compound & space group & system & theory & remark & result \\
\hline
Lu3Ni2Au & P4/mmm & - & r2SCAN & - & lowest optical-branch frequency at the BZ center (negative for an imaginary mode) 63.33 cm-1 \\
SrMgAg2In2 & #164 & - & PBEsol & - & lowest optical-branch frequency at the BZ center (negative for an imaginary mode) 51.82 cm-1; 300 K lattice-scattering resistivity in the basal plane 12.61 μΩ-cm; phonon-limited electrical resistivity ρc at 300 K 53.88 μΩ-cm; electron-phonon coupling strength λ 0.450; electronic mean free path at T = 300 K 9.501 nm \\
Rh3Pd3Zn3InGa2 & #35 & at 4 GPa & r2SCAN & - & lowest optical-branch frequency at the BZ center (negative for an imaginary mode) 65.20 cm-1 \\
Hf2CSe & #166 & - & PBEsol & - & lowest optical-branch frequency at the BZ center (negative for an imaginary mode) 137.2 cm-1; 300 K lattice-scattering resistivity in the basal plane 24.03 μΩ-cm; phonon-limited electrical resistivity ρc at 300 K 194.3 μΩ-cm; electron-phonon coupling strength λ 0.232; electronic mean free path at T = 300 K 9.842 nm \\
Na2ZnSiS2Se2 & #42 & +2.4% biaxial strain in the (010) plane, other dimensions held & r2SCAN & - & lowest optical-branch frequency at the BZ center (negative for an imaginary mode) 68.34 cm-1; direction-averaged optical dielectric constant 4.269; isotropically averaged refractive index n(λ → ∞) 2.066 \\
zircon ScVO4 & - & - & MACE-MPA-0 (machine-learned potential) & - & lowest optical-branch frequency at the BZ center (negative for an imaginary mode) 113.9 cm-1 \\
Cu2O & #224 & - & rigid-ion Morse (force field) & - & lowest optical-branch frequency at the BZ center (negative for an imaginary mode) -32.32 cm-1 \\
CaYS2 & #123 & - & LDA & - & lowest optical-branch frequency at the BZ center (negative for an imaginary mode) 123.8 cm-1 \\
Rb5KSOTe & P4mm & - & SevenNet-l3i5 (machine-learned potential) & - & lowest optical-branch frequency at the BZ center (negative for an imaginary mode) 22.79 cm-1 \\
AlFeB2O6 & R-3 & - & PET-OMat-S (machine-learned potential) & not the ground state & lowest optical-branch frequency at the BZ center (negative for an imaginary mode) 243.0 cm-1 \\
AgCNS & Pnnm & -0.75% biaxial strain in the (001) plane & PBEsol & - & lowest optical-branch frequency at the BZ center (negative for an imaginary mode) 17.83 cm-1 \\
BeCd4Se3Te2 & Imm2 & at 2 GPa & HSE06 & - & lowest optical-branch frequency at the BZ center (negative for an imaginary mode) 26.88 cm-1 \\